{"formula": "PdAg2", "sg": "#62", "case": "neutral Ag vacancy defect (site 2 of 2), 36-atom cell, Pd-rich growth conditions", "xc": "PBEsol", "defect formation energy [eV]": 1.06}
{"formula": "NaAgGa2S4", "sg": "#82", "case": "neutral Ga vacancy defect (site 1 of 2), 32-atom supercell, referenced to the pure elements", "xc": "PBEsol", "defect formation energy [eV]": 5.20}
{"formula": "MgSc2VO6", "sg": "#1", "case": "neutral O vacancy defect (site 1 of 6), 30-atom supercell, referenced to the pure elements", "xc": "PBEsol", "defect formation energy [eV]": 5.47}
{"formula": "Mg6VFeO8", "sg": "P4/mmm", "case": "neutral V-on-Mg antisite (site 3 of 3), 32-atom cell, from the pure elements", "xc": "rMS-RPBEl", "remark": "doubtful: it includes the strain energy of another functional's geometry", "defect formation energy [eV]": 1.72}
{"formula": "Ca2Pd3AuAs4", "sg": "#115", "case": "neutral As vacancy defect (site 2 of 3), 40-atom supercell, referenced to the pure elements", "xc": "HSE06", "remark": "doubtful: it includes the strain energy of another functional's geometry", "defect formation energy [eV]": 0.94}
{"formula": "TaMoS3Se", "sg": "#164", "case": "neutral Se vacancy defect, 36-atom supercell, referenced to the pure elements", "xc": "rVV10", "defect formation energy [eV]": 2.20}
{"formula": "Mg12AuIn3", "sg": "P4/mmm", "case": "neutral In vacancy (site 2 of 2), 32-atom cell, from the pure elements", "xc": "PBEsol", "remark": "doubtful", "defect formation energy [eV]": 1.27}
{"formula": "In7GaP5As3", "sg": "#156", "case": "neutral In vacancy defect (site 2 of 7), 48-atom supercell, referenced to the pure elements", "xc": "AM05", "remark": "doubtful: it includes the strain energy of another functional's geometry", "defect formation energy [eV]": 3.25}
{"formula": "Cu4I3Cl", "sg": "#215", "case": "neutral Cu vacancy defect, 32-atom supercell, referenced to the pure elements", "xc": "PBEsol", "defect formation energy [eV]": -0.65}
{"formula": "Hf3S5Te", "sg": "#157", "case": "neutral antisite S on the Te sublattice, 54-atom supercell, referenced to the pure elements", "xc": "HSE06+D3(BJ)", "remark": "doubtful: it includes the strain energy of another functional's geometry", "defect formation energy [eV]": -1.29}
{"formula": "In3As2Sb", "sg": "#164", "case": "neutral antisite In on the As sublattice, 24-atom supercell, referenced to the pure elements", "xc": "PBEsol", "defect formation energy [eV]": 0.53}
{"formula": "As3Se2", "sg": "#166", "case": "neutral Se vacancy defect, 35-atom cell, As-rich growth conditions", "xc": "MS0", "remark": "doubtful: it includes the strain energy of another functional's geometry", "defect formation energy [eV]": -0.35}
{"formula": "IrNi3Si2", "sg": "Pmc21", "case": "neutral Ir vacancy, 24-atom cell, from the pure elements", "xc": "SevenNet-l3i5 (machine-learned potential)", "defect formation energy [eV]": 1.09}
{"formula": "NiSiP2", "sg": "#115", "case": "neutral P vacancy defect, 32-atom supercell, referenced to the pure elements", "xc": "PBEsol", "defect formation energy [eV]": 2.66}
{"formula": "CaAuZn3", "sg": "#15", "case": "neutral Au vacancy defect, 30-atom supercell, referenced to the pure elements", "xc": "r2SCAN+SOC", "remark": "doubtful: it includes the strain energy of another functional's geometry", "defect formation energy [eV]": 1.80}
{"formula": "Ga5Al2As7", "sg": "#119", "case": "neutral Al vacancy defect, 28-atom supercell, referenced to the pure elements", "xc": "r2SCAN", "remark": "doubtful: it includes the strain energy of another functional's geometry", "defect formation energy [eV]": 4.23}